cubic ordered Si₀.₁₂₅Ge₀.₈₇₅ [#215]
functional: GGA-PBE
ΔEf: 0.01 eV atom⁻¹

(010) orthorhombic ordered Hf₀.₅Ti₀.₅Ge surface [#38], 3.8 Å film
functional: AM05
calculated bandgap energy: 0.00 eV

(110) tetragonal WMoN surface [#109], 7.5 Å film
functional: GGA-PBEsol
surface energy per unit area: 3.03 J/m^2

HfTiC2 [R-3m], neutral C vacancy, 28-atom cell, from the pure elements
functional: PET-OMat-S (machine-learned potential)
formation enthalpy: 0.66 eV

HfSiO4 [F-43m], (110) surface, 11.7 Å film
functional: LDA
valence band maximum below the vacuum level: 5.84 eV

hexagonal Na3Sb [P63/mmc], Zn substituting for Na (11-fold site), 1 in 18
functional: GGA-PBEsol
average nearest-neighbor distance at the 11-coordinate dopant site: 3.352 Å
relative change in mean atomic volume: -0.921 %

NbWTe4 [Cm], sheet, 4 layers
functional: r²SCAN
calculated bandgap energy: 0.00 eV

MnC2O6 [P21/c], sheet, 2 layers
functional: PET-OMat-S+D3(BJ) (machine-learned potential)
energy of cleavage: 0.10 J/m^2

(111) Cu3Au-type Ag₃Au surface, 9.6 Å film
functional: PET-OMAD-S (machine-learned potential)
surface energy per unit area: 0.99 J/m^2

(111) L12 PdPt₃ surface, 11.4 Å film
functional: GGA-PBEsol
mean density of states in a window of roughly ±0.2 eV centred on EF: 1.978 states/eV per atom

Sc3In2N5 [Immm]
functional: GGA-PBE
remark: doubtful
conduction-band effective mass: 0.47 m0

MnCl3 [P3212]
functional: HSE
remark: not the ground state
net magnetization: 1.00 μB per atom

CdPtF6 [R-3], neutral Cd vacancy, 32-atom cell, from the pure elements
functional: GGA-PBEsol
formation enthalpy: 5.65 eV

trigonal Hf₂ZrC₃ [#164]
functional: r²SCAN
mean density of states in a window of roughly ±0.4 eV centred on EF: 0.126 states/eV per atom

CdI2-type SnSe₂, 2D sheet, 2 layers
functional: GGA-PBE
valence band maximum below the vacuum level: 5.74 eV

TiHfCN [R3m]
functional: GGA-PBEsol
remark: doubtful: it includes the strain energy of another functional's geometry
ΔEf: -1.59 eV atom⁻¹